Simulation summary

* an O vacancy near the interface of orthorhombic Hf0.5Zr0.5O2(100) on amorphous SiO2, 0.4 Å into the orthorhombic Hf0.5Zr0.5O2 from interface 2, at a site bonded to 1 Hf + 1 Zr: TASK (remark: one site in one model; the same calculation in HSE06 missed its lab check) transition level above valence band of orthorhombic Hf0.5Zr0.5O2 (+2/0) 4.12 eV